Calculated properties

FeSi-type osmium monosilicide by PBE (remark: without LO-TO splitting) → highest zone-center phonon 476 cm⁻¹
Ge3C (space group P-4m2) by GFN1-xTB (tight binding) (remark: without LO-TO splitting) → highest zone-center phonon 489 cm⁻¹